DFT results

At the PBE+D3(BJ) level, a sheet of W2S3Se (Cm) (2 layers) shows a mean nearest-neighbour distance of 2.428 Å, a height difference Δz between the highest and lowest atoms of 9.500 Å and an average interlayer distance d of 6.191 Å.
According to r2SCAN, PbO-type FeTe has a magnetic moment per atom of 1.21 μB/atom.
At the HSE06 level, a freestanding sheet of Cr₂SnSiSe₆ shows a magnetic moment per atom of 0.60 μB/atom.
At the LDA level, Cd₂AsBr (R3m) (remark: doubtful: it includes the strain energy of another functional's geometry) shows a ΔH_f of -0.32 eV/atom.
According to PBEsol, P_S (next to 1 Cu and 3 Zn) in ZnCuS₂ (P3m1) (+2% equibiaxial strain parallel to (0001), P doping level 12.5%) has an a of 3.741 Å, a c of 6.068 Å, an average distance from the impurity site to the 4 nearest atoms of 2.313 Å and a per-atom volume change ΔV/V_0 of -0.319 %.
At the PBE+D3(BJ) level, a freestanding sheet of Sb₂SeTe₂ (R3m) (3 monolayers) (remark: doubtful) shows a conduction band minimum below the vacuum level of 5.11 eV.
At the PBE level, the (010) surface of InScAl2O6 (P21/c) (5.1 Å film) shows a conduction band minimum below the vacuum level of 3.90 eV.
According to HSE06+D3(BJ), a (110)-oriented surface of zinc-blende SnC (F4̄3m) (H-terminated 3.6 Å slab) has an IP of 5.53 eV.
At the r2SCAN level, a (110)-oriented surface of VTiGe₂Si₂ (F222) (slab thickness = 8.4 Å) (remark: doubtful: it includes the strain energy of another functional's geometry) shows a surface energy γ of 2.05 J/m^2.
At the LDA level, the (100) surface of TiNiAl2 (I4/mmm) (6.5 Å film) (remark: doubtful) shows a magnetic moment per atom of 0.05 μB/atom.
At the SevenNet-0 (machine-learned potential) level, the (110) surface of MoB (I41/amd) (5.5 Å film) shows a surface energy γ of 2.29 J/m^2.
At the LDA level, a freestanding sheet of Pb₃SiC₂ (P3m1) (2 monolayers) shows a density of states within about 0.2 eV of the Fermi energy of 0.304 states/eV per atom.
According to PBEsol, VS₂ (P4₂/mnm) has an atomic volume of 16.7 Å³ per atom.
At the LDA+U level, Gd substituting for La in LaCo2Ge2 (I4/mmm) (1 in 5) shows a density of states within about 0.4 eV of the Fermi energy of 0.857 states/eV per atom, a spin polarization P close to the Fermi level of 0.85 %, a net spin magnetic moment per cell of 7.292 Bohr magnetons and a maximum site-projected spin moment of 7.096 Bohr magnetons.
At the RPBE level, the (11-20) surface of AlB2-type ZrB2 (P6/mmm) (4.7 Å film) (remark: doubtful: it includes the strain energy of another functional's geometry) shows a surface energy γ of 3.24 J/m^2.
According to PBEsol, a (100)-oriented surface of CoIrSi₂ (P2₁) (slab thickness = 13.7 Å) has a mean nearest-neighbour distance of 2.331 Å, a slab thickness between the outermost nuclei of 12.70 Å and a min. internuclear distance of 2.266 Å.
According to r2SCAN, the (010) surface of TlVO3 (Pbcm) (21.9 Å film) has an IP of 7.23 eV.
According to PBE, a (112̄0)-oriented surface of Ta₂C (R3̄m) (slab thickness = 7.7 Å) has a density of states within about 0.2 eV of the Fermi energy of 0.821 states/eV per atom.
According to PBE, β-Sn₃N₄ has an a of 8.937 Å, a c of 3.470 Å, a density ρ of 5.703 g/cm^3, a mean nearest-neighbour distance of 2.051 Å and a min. internuclear distance of 2.047 Å. As measured, Sn3N4 (γ, spinel, Fd-3m) has a density of 7.42 g/cm³.
At the PBE level, Hf2VRe3 (P63/mmc) shows a density of states within about 0.4 eV of the Fermi energy of 0.746 states/eV per atom.
At the SevenNet-l3i5 (machine-learned potential) level, a (112̄0)-oriented surface of Mo₃CrC₂N₂ (P6̄m2) (slab thickness = 7.1 Å) shows a surface energy γ of 2.57 J/m^2.
At the PBE+D3(BJ) level, a freestanding sheet of SbBr₃ (C2/m) (2 monolayers) shows an IP of 6.61 eV.
At the PET-OMAD-S (machine-learned potential) level, NbTa₃ (Cmmm) (remark: without LO-TO splitting) shows a highest-frequency Γ mode without LO–TO splitting of 166 cm-1.
At the HSE06 level, a (001) slab of HfO₂ (around 8 angstroms thick, outermost oxygen swapped out for sulfur) shows an IP of 7.29 eV.